First-principles data

Task: estimate the r2SCAN result for Cd(Ga) in Ca₃GaO [No. 221] (1 of 8 replaced).
Answer: lattice parameter along the a axis 4.785 Å, average distance from the impurity site to the 12 nearest atoms 3.429 Å and relative change in volume per atom 0.652 %

Task: estimate the PBEsol result for neutral V(Ga) (site 1 of 6) in ordered Ga₀.₇₅Al₀.₂₅As [No. 156] (48-atom simulation cell, with respect to the elemental phases) (remark: doubtful).
Answer: defect formation energy 3.25 eV

Q: What does HSE06 give for neutral Ge(Ti) in Ti₄Ir₇Ge₆ [No. 229] (34-atom simulation cell, with respect to the elemental phases) (remark: doubtful: it includes the strain energy of another functional's geometry)?
A: The defect formation energy is 2.75 eV.

Task: estimate the PET-OMat-S (machine-learned potential) result for Rh₃In₂S₂ [No. 166].
Answer: volume per atom 18.1 Å³ per atom

Task: estimate the HSE06 result for Li(Ag) in LaAg₄Zn [No. 216] (1 of 16 replaced).
Answer: energy of substitution -0.32 eV

Task: estimate the HSE06 result for ordered Ta₁.₅Nb₀.₅Mo [No. 123] (remark: doubtful: it includes the strain energy of another functional's geometry).
Answer: ΔHf -0.14 eV atom⁻¹

Task: estimate the r2SCAN result for the (101̄0) surface plane of NaICl₂ [No. 194] (slab thickness = 11.4 Å).
Answer: electron affinity χ 4.68 eV

Q: What does BEEF-vdW give for a (10-10) film of V6Au (about 10 Å thick ({541} on the underlying cubic axes), with Nb for the outermost V)?
A: The work function is 4.32 eV.